Computed values

- YSc2GaN4 [P4/mmm], -1.5% biaxial strain in the (001) plane: DFT-PBE E_strained − E_unstrained 5.656 meV per atom, avg. in-plane stress (+ = tension) -5.031 GPa